{"formula": "bimolecular gas-phase insertion step SiHCl + ScCl3 → Sc(SiHCl2)Cl2", "xc": "ωB97X-D3(BJ)", "remark": "a species has a lower isomer; the bond is only partly broken in the product", "charge on the scandium centre in the product by Hirshfeld partitioning [e]": 0.49, "charge on the silicon centre in the product by Hirshfeld partitioning [e]": 0.20}